Formula	Space group	System	Functional	Remark	Result
Ag<sub>3</sub>PO<sub>3</sub>	No. 161	-	DFT-PBEsol	-	calculated smallest direct gap 1.365 eV
LiLa<sub>2</sub>ZnIn<sub>2</sub>	No. 187	-	PET-OMat-S (machine-learned potential)	without LO-TO splitting	highest zone-center phonon frequency 353 cm-1
NaAgCl<sub>2</sub>	No. 164	-2.25% equibiaxial strain in (0001)	DFT-PBE	doubtful	hole mass (harmonic mean over directions) 1.377 m_e
EuPdPtAs<sub>2</sub>	No. 129	-3% equibiaxial strain in (001)	DFT-PBE	-	volume 19.6 Å³/atom